r²SCAN+rVV10 predicts that Y3Bi2Te in P-3m1 (wavelength: 1340, thickness: 10) has a colour coordinate b* of 0.0, a chroma √(a*² + b*²) of 3, an α_sol (flat surface) of 61 %, a light transmittance τv of a layer of thickness 10 nm under daylight illumination of 36 %, a spectral bandwidth of optical hyperbolicity of 0.00 eV and a variation of reflectance R with polarisation at 1340 nm of 20 points.
In experiments on GaBr2 (phase not stated), the density is 3.471 g/cm³. HSE06 hybrid DFT predicts that gallium(II) bromide in Pnna has a calculated lowest direct bandgap of 4.37 eV, a ρ_calc of 3.45 g/cc and a formation energy ΔEcp relative to the most competing phases of 18 meV/atom.
r2SCAN meta-GGA predicts that In5P3Te3 in Pmm2 has a shear modulus G of 23 GPa and an elastic modulus of 58 GPa.
phonons at Γ and the response to a field (r²SCAN+rVV10) predicts that BiRbS2 in R-3m has a low-frequency dielectric constant used as input to AMSET of 41.8 and an effective POP energy of 27 meV.
Meep, on r²SCAN gives Bi3Gd5 in P6_3/mcm (gap: HSE06, wavelength: 365, period: 100, width: 30, height: 150) a wire-grid polarisation extinction ratio for 365 nm light of 28.5 dB and a wire-grid transmittance T at λ = 365 nm of 65 %.
the bands' velocities (r²SCAN, with PBEsol's spin-orbit correction) gives C3SnTi4 in P6_3/mmc a plasma frequency (r2SCAN, with any SOC correction) of 3.48 eV.
r²SCAN, of the electrons alone, at long wavelengths predicts that Pb4SnTe5 in R-3m has an optical birefringence of 0.007 and an optical refractive index of 5.180.
r²SCAN+rVV10 predicts that MgGa2SnN4 in I-42m has a bulk modulus B0 of 166 GPa.
HSE06, on the structure from r²SCAN gives Hf5Na4O12 in P-3m1 a HSE06 electronic dielectric constant of 3.33.
r²SCAN, with independent particles gives Bi2MgPd in P4/nmm a 193 nm k value of the film of 1.99, a thin-film refractive index (n) at λ = 193 nm of 0.90 and a layer thickness d (OD = 3, λ = 193 nm) of 57 nm.
HSE06+D3 gives In2Mg2S4Te in P-3m1 an atomic volume of 23 Å³ per atom.
anisotropic Eliashberg theory in r²SCAN gives CaGe2Ni in Cmcm a r2SCAN superconducting critical temperature from the anisotropic Eliashberg equations with any spin–orbit coupling (SOC) correction applied of 0.6 K.
r2SCAN meta-GGA predicts that BiNi2Sr5 in I4/mcm has a ρ_calc of 4.78 g/cc, a formation energy ΔEcp relative to the most competing phases of 98 meV/atom and an E_coh per atom of 2.85 eV per atom.
r2SCAN meta-GGA gives V3GeC in Cmcm an atomic volume of 12 Å³ per atom.
As measured, PbS (Fm-3m) has a formation enthalpy of -99 kJ/mol (298 K). rev-vdW-DF2 gives B1 lead sulphide a ΔEf of -0.6 eV per atom.
Experiment gives CaSiO3 (wollastonite, P-1) a thermal conductivity of 4.03 W/(m K) (polycrystal, 298 K, mineral aggregate, average over orientations). Boltzmann equation in PET-MAD, on a structure that the potential relaxed and DFT didn't gives two-layer pseudowollastonite (monocalcium silicate) in C2/c (temperature: 300) a mean LTC at 300 K (phonon Boltzmann equation, machine-learned force field) of 1.51 W/(m K), a lattice thermal conductivity along the most conductive direction at 300 K from the Boltzmann transport equation with a machine-learned potential of 1.66 W/(m K), a MLIP-BTE phonon thermal conductivity at 300 K, minimised over all directions of 1.40 W/(m K), a ratio of κL along the most conductive direction to that along the least conductive at 300 K (Boltzmann transport, ML interatomic potential) of 1.18, a mean lattice contribution to the thermal conductivity at 300 K with all elements monoisotopic (Boltzmann equation, machine-learnt potential) of 1.52 W/(m K) and a mean relative phonon linewidth at 300 K (BTE, machine-learning potential) of 7.46 %.
r2SCAN meta-GGA gives the Ca2LaRh(041) surface in Cmcm a work function of 2.7 eV.
r2SCAN meta-GGA gives InSSc2 in P6_3/mmc a ρ_calc of 4.69 g/cc, a formation energy ΔEcp relative to the most competing phases of 14 meV/atom, an E_coh per atom of 4.68 eV per atom and a N(EF) of 0.51 per eV per atom.
DFT (PBEsol) gives AsIZn2 in I-42d (temperature: 300) a largest eigenvalue of the κl tensor at 300 K (Peierls–Boltzmann equation, DFT-PBEsol) of 1.51 W/(m K), a directionally averaged isotopically pure lattice thermal conductivity κ_lat at 300 K from the Boltzmann transport equation with the PBEsol functional of 1.42 W/(m K), a relative contribution of four-phonon processes to the scattering of heat-carrying modes at 300 K, from the Boltzmann transport equation with the PBEsol functional of 20.8 %, a mean free path at which the normalised cumulative κph reaches 0.5 at 300 K in PBEsol BTE calculations of 22.4 nm, a κL along a at 300 K (PBEsol, phonon BTE) of 1.37 W/(m K) and a PBEsol phonon thermal conductivity in the b direction at 300 K from Boltzmann transport theory of 1.37 W/(m K).
r2SCAN meta-GGA predicts that N5NbSr5 in Pbcm has a net magnetic moment μ of 0.0 μB per atom.
r²SCAN+rVV10 gives the caesium nitrate(121) surface in Pmmn a surface formation energy of 0.3 J m-2.
r²SCAN, of the electrons alone, at long wavelengths gives KS2Sb in P2_1/c an optical birefringence of 0.468 and an optical refractive index of 2.338.
r2SCAN meta-GGA gives neodymium sesquisulfide in Pnma a bulk modulus B0 of 78 GPa.
r²SCAN+rVV10 gives Sr4Se3S in Pm-3m a ρ_calc of 4.34 g/cc, a formation energy ΔEcp relative to the most competing phases of 10 meV/atom and an E_coh per atom of 4.77 eV per atom.